DFT results

AgZn₂ (No. 194) by HSE => E_form -0.04 eV per atom
ordered Hf₀.₆Zr₀.₄C (No. 139), (110) surface, 9.3 Å thick film by r²SCAN => density of states within about 0.2 eV of the Fermi energy 0.138 states/eV per atom
SrSnS₃ (No. 148), (11-20) surface, 13.6 Å thick film by MS0 => electron affinity (EA) 4.26 eV
Pb2SSe (Pmn21) by GLLB-SC (remark: doubtful) => conduction-band effective mass 0.19 m₀
rhombohedral BaBiO3 (R-3), Se substituting for Bi (site 2 of 2), 1 in 6 by r²SCAN => ΔE_sub 1.30 eV
ordered Sc₀.₁₂₅In₀.₃₇₅Al₀.₅N (No. 156), substitutional Cd on the Al site (CdAl) (site 2 of 4), 8.33% Cd doping by SCAN (remark: doubtful) => total spin moment ms of the cell 0.484 μ_B, largest single-site spin moment (m_max) 0.070 μ_B
Ir₇Zn (No. 225), neutral vacant Ir site (VIr) (next to 10 Ir and 2 Zn), 32 atoms per supercell by r²SCAN => density of states within about 0.4 eV of the Fermi energy 0.786 states/eV per atom
V2Ru3Ir3 (P-6m2), neutral Ir-on-V antisite (site 2 of 2), 24-atom cell, from the pure elements by PET-OMAD-S (machine-learned potential) => formation energy E_f 1.06 eV